Simulation summary

With one-shot HSE06 on r²SCAN+rVV10 orbitals and geometries, we obtain for an unsupported (110) nanosheet comprising 6 cationic layers of t-ZrO2 (P42/nmc) (indexed on a 3.6 × 3.6 × 5.2 Å cell, at +3% biaxial strain, bare, held to its symmetry) (remark: not checked against measurements) an energy of the equally strained crystal that it was cut from relative to the bulk monoclinic (P21/c) phase without strain of 172.8 meV per cation.